Calculated properties

## the reactant complex of the gas-phase protolysis InF3 + PH3 → In(PH2)F2 + HF, singlet
ωB97X-D3(BJ) results
In–F separation for the bond that undergoes scission in the reaction: 1.95 Å
Mayer bond order of the In–F bond broken in the reaction: 0.82
H–P separation for the bond that undergoes scission in the reaction: 1.41 Å
Mayer bond order of the H–P bond broken in the reaction: 0.96
In-P bond distance (bond that forms during the reaction): 2.63 Å
Mayer bond index of the In-P bond that the reaction creates: 0.44

## pre-reactive complex for the protonolysis reaction In(CH3O)F2 + CH3OH → In(CH3O)2F + HF in the gas phase, multiplicity: singlet
ωB97X-D3(BJ) results
In–F separation for the bond that undergoes scission in the reaction: 1.97 Å
Mayer bond order of the In–F bond broken in the reaction: 0.77
H–O separation for the bond that undergoes scission in the reaction: 0.97 Å
Mayer bond order of the H–O bond broken in the reaction: 0.93
In-O bond distance (bond that forms during the reaction): 2.25 Å
Mayer bond index of the In-O bond that the reaction creates: 0.33